YbP₂N₄ (Cc)
functional: r²SCAN
net spin moment: 0.00 μB/atom

Nb2V3Mn (P63/mmc)
functional: r²SCAN
net spin moment: 0.00 μB/atom

CoY₆Te₅ (C2/m)
functional: r²SCAN+rVV10
magnitude of the spin contribution to the cobalt magnetic moment in the presence of SOC: 0.62 μ_B

Pt₇Co₃ (C2/m)
functional: r²SCAN
formation energy: -0.12 eV atom⁻¹

RbK(O2)3 (C2/m)
functional: r²SCAN
formation energy: -0.73 eV atom⁻¹

PdIrSr₆ (C2/m)
functional: r²SCAN+rVV10
electron occupation of the 5d subshell per iridium atom: 9.0
mean energy of the filled iridium 5d states measured from the Fermi level: -1.72 eV
electron occupation of the 4d subshell per palladium atom: 9.8
mean energy of the filled palladium 4d states measured from the Fermi level: -2.82 eV

ZnBa₂Ge₂ (C2/m)
functional: r²SCAN
nearest-neighbour Ge–Ge distance: 2.53 angstrom
shortest Zn–Ge bond length: 2.61 angstrom
shortest Ba–Ge bond length: 3.33 angstrom

AgCsTeS₃ (P2₁/c)
functional: r²SCAN+rVV10
cell volume per atom: 29.0 Å3/atom

PuPa₂Rb₃O₉ (P3̄m1)
functional: r²SCAN
hole effective mass m_h* in the (001) plane: 13 m_e
hole effective mass along [001]: 21 m_e

Hf₄ON (I4₁md)
functional: HSE
calculated band gap: 0.00 eV

fergusonite TaTbO₄
functional: r²SCAN
formation energy: -3.57 eV atom⁻¹

VAlAc₃S₇ (P6₃)
functional: r²SCAN
mean Bader effective charge Q_B of Al: 2.35 e
mean Bader effective charge Q_B of Ac: 2.11 e
mean Bader effective charge Q_B of V: 1.27 e
mean Bader effective charge Q_B of S: -1.42 e

PuSc₂Ag₂S₆ (C2/m)
functional: r²SCAN
m_e*: 13.00 m_e

V₂CrS₄ (C2/m)
functional: r²SCAN
PDOS(E_F) of chromium 3d orbitals per eV per atom of Cr: 0.037
PDOS(E_F) of vanadium 3d orbitals per eV per atom of V: 0.053
PDOS(E_F) of sulfur 3p orbitals per eV per atom of S: 0.009

Ti₂N₂S (P6₃/mmc)
functional: r²SCAN
magnitude of e²qQ/h at the N site: 0.096 MHz
highest NQR transition frequency for N: 0.072 MHz
principal EFG component V_zz at the S site: 2.39 ×10²¹ V/m²
S quadrupolar asymmetry parameter η_Q: 0.00
magnitude of e²qQ/h at the S site: 4.00 MHz
highest NQR transition frequency for S: 2.00 MHz

CaAl2TiO6 (C2/c)
functional: r²SCAN
electron effective mass at 16° from the normal to the bc plane: 11 m_e